Simulation summary

HBr adsorbed on α-quartz SiO2(10-10) with 7.6 vicinal silanols per nm², coverage 0.76 per nm², intact / RPBE-D3//r²SCAN+rVV10 (remark: the same calculation in r2SCAN+rVV10 missed its lab check) / adsorption energy (negative if bound) -0.27 eV
gaseous Mn(O2CH)2, name: bis(formato)manganese / binary-encounter-Bethe (BEB) theory on Hartree-Fock orbitals with an ωB97M-V threshold (remark: not checked against measurements) / total electron-impact ionization cross section at 12 eV 0.0907 Å² / total electron-impact ionization cross section at 15 eV 0.675 Å² / total electron-impact ionization cross section at 20 eV 2.37 Å²